First-principles data

Mo3W5Cr (Imm2) by r2SCAN+rVV10 => ΔEf 0.06 eV per atom
Y2ZrSb3 (I4/mmm), (001) facet, 9.0 Å film by r2SCAN meta-GGA => surface formation energy 0.59 J/m2